Simulation summary

Cd$_3$BeSSe$_3$ (P3m1) by DFT-PBEsol → single-crystal elastic constant C44 13.96 GPa, polycrystalline shear modulus in the Voigt-Reuss-Hill approximation 9.20 GPa, aggregate Young's modulus Y (VRH) 26.17 GPa, ν (Hill average) 0.422
Pd$_8$Si$_2$Bi (C2/m) by vdW-DF3-opt2 → DOS within ~0.4 eV of E$_F$ 0.401 states/eV per atom
C$_3$H$_{12}$AlN (R3m), +2.4% biaxial strain in the (11-20) plane by DFT (LDA) → electron effective mass m* 1.81 mₑ
Ta$_3$TiCr$_2$Pt$_2$ (I4mm) by DFT-PBEsol → DOS within ~0.2 eV of E$_F$ 0.740 states/eV per atom, polycrystalline shear modulus in the Voigt-Reuss-Hill approximation 61.10 GPa, aggregate Young's modulus Y (VRH) 168.7 GPa, single-crystal elastic constant C11 306.7 GPa, single-crystal elastic constant C12 185.8 GPa, single-crystal elastic constant C13 209.4 GPa
Sr$_2$Pd$_3$CuBi$_4$ (P$\bar{4}$m2), -1.6% uniaxial strain along [100] by DFT-r2SCAN → DOS within ~0.2 eV of E$_F$ 0.430 states/eV per atom, uniaxial stress (tension positive) -0.491 GPa
Sr2Os4GeP3 (Amm2) by vdW-DF3-opt2 → cell volume per atom 18.0 Å³/atom
ScWMo4 (C2/m), +1% uniaxial strain along [001] by DFT-r2SCAN → longest W–neighbour distance in the first coordination sphere 2.784 Å, average strain perpendicular to the loading direction -0.244 %
SrCaSnPbTe$_4$ (P2/m), +3% uniaxial strain along [010] by GLLB-SC → electron effective mass m* 0.24 mₑ